We ran PET-OMat-S+D3(BJ) (machine-learned potential) on KTlCdHfS4 (space group I222) (remark: without LO-TO splitting) and found that its highest zone-center phonon is 357 cm-1.

When ZnCdSr2O2Te2 (space group No. 156) is calculated with DFT (PBEsol) (remark: without LO-TO splitting), the highest zone-center phonon is 553 cm-1.

We ran HSE06 hybrid DFT on yttrium(III) bromide (YBr3) (space group No. 59) and found that its electron effective mass is 0.93 m_e.

We ran r2SCAN meta-GGA on PtRhNiAl3 intermetallic (space group No. 99) (+2.4% uniaxial strain along [110], other dimensions held) and found that its mean distance to the nearest neighbour is 2.545 Å, its shortest distance from Pt to its first shell of neighbours is 2.638 Å and its longest distance from Pt to its first shell of neighbours is 3.128 Å.

When TaMo3Ru10Co2 intermetallic (space group No. 139) (at 10 GPa) is calculated with r2SCAN meta-GGA, the change in volume is -2.998 %.

When PbSn2HgS4 (lead tin mercury sulfide) (space group No. 10) is calculated with DFT (PBEsol), the volume is 23.3 Å³/atom.

When MgBaSeSO8 (space group No. 146) (at 7.5 GPa) is calculated with HSE06 hybrid DFT, the calculated band gap is 6.72 eV.

When Ta2O5 (space group Cmmm) is calculated with SCAN (remark: doubtful: it includes the strain energy of another functional's geometry), the formation energy is -3.08 eV/atom. Experimentally, Ta2O5 (phase not stated) has a formation enthalpy of -2060 kJ/mol.